Computed values

crystal  system  theory  remark  electric quadrupole coupling constant C_Q of the O-17 nucleus [MHz]  quadrupolar asymmetry parameter ηQ
low-density a-InGaZnO4 model with ρ = 5.53 g·cm⁻³  O atom (bonded to 2 In and 1 Ga; 2.78 Å from the defect) at an O vacancy holding one H (charge -1; as H on metal; the missing O was bonded to 3 In and 1 Ga; nearest metals Zn at 1.4 Å, In at 1.8 Å, In at 2.3 Å, Ga at 3.0 Å and Ga at 3.5 Å)  r2SCAN  such values missed their lab check; a learned potential made the glass; metals trap two of the electrons, and in HSE06 such forms are almost never as stable as charge +1; includes a lasting rearrangement of the glass; the sign means little, as η is near 1  -4.62  0.90